Simulation summary

* gaseous InCl2(NH3), name: amminedichloroindium: ωB97X-D3(BJ) In(center)–Cl(ligand) distance 2.376 angstrom, In–N distance 2.352 angstrom, Cl–In–Cl angle 114 deg, angle between the In–Cl and In–N bonds 90 deg
* saddle point for the gas-phase InCl₃ + SiHCl₃ → In(SiCl₃)Cl₂ + HCl silylation reaction, via the spin-singlet route: ωB97X-D3(BJ) distance between the In and Cl atoms of the bond being broken 2.56 angstrom, Mayer bond order of the breaking In–Cl bond 0.53, distance between the H and Si atoms of the bond being broken 1.90 angstrom, Mayer bond order of the breaking H–Si bond 0.32, d(In–Si) of the forming bond 2.73 angstrom, In–Si Mayer bond order (forming bond) 0.49
* gaseous InCl(OEt)⁻, singlet, anion of: chloro(ethoxo)indium: ωB97X-D3(BJ) In–Cl distance 2.578 angstrom, In–O distance 2.096 angstrom, angle between the In–Cl and In–O bonds 96 deg
* gaseous InCl2(NH2)⁻, doublet, anion of: amidodichloroindium: ωB97X-D3(BJ) In(center)–Cl(ligand) distance 2.467 angstrom, In–N distance 2.107 angstrom, Cl–In–Cl angle 109 deg, angle between the In–Cl and In–N bonds 105 deg